First-principles data

## α-cristobalite SiO2(101) with 4.9 single Si-OH groups per nm², reaction O-W(NtBu)2(NMe2)* + O3 → O-W(NtBu)2(NMeCH2-OOOH)* (oxidant's insertion; following O-H* + W(NtBu)2(NMe2)2 → O-W(NtBu)2(NMe2)* + HNMe2; the grafted W is bonded to one O of the surface), periodic surface cell, 1.63 nm²
transition-state theory on HSE06-D3(BJ)//r2SCAN+rVV10 results
remark: not checked against measurements; a higher saddle may lie on the way; a lower path may exist; an electron probably moves on adsorption; one determinant describes ozone poorly; the surface has already gained unpaired spins
log10 of the rate constant of crossing the barrier in s⁻¹ (from the adsorbed state, 100 °C): 7.4
log10 of the rate constant of crossing the barrier in s⁻¹ (from the adsorbed state, 200 °C): 8.7
log10 of the rate constant of crossing the barrier in s⁻¹ (from the adsorbed state, 300 °C): 9.5
log10 of the rate constant of crossing the barrier in s⁻¹ (from the adsorbed state, 400 °C): 10.2